GGA-PBEsol run on HfS₂Se₂Zr, two-dimensional crystal finished: alloy formation energy referenced to the corresponding HfZrS₄ and HfZrSe₄ sheets = 1.166 meV/atom